Compound & Space group & Method & Remark & Formation energy [eV/atom] \\
\hline
HfZrSi4 & P2/c & DFT (PBE) & - & -0.55 \\
fluorite-type PtGa$_{2}$ & Fm-3m & MACE-MPA-0 (machine-learned potential) & - & -0.60 \\
Ti$_{2}$NbCN$_{2}$ & Imm2 & DFT (LDA) & doubtful: it includes the strain energy of another functional's geometry & -1.59 \\
ordered In$_{0.5}$Al$_{0.5}$P & Cm & PW91 & doubtful: it includes the strain energy of another functional's geometry & -0.44 \\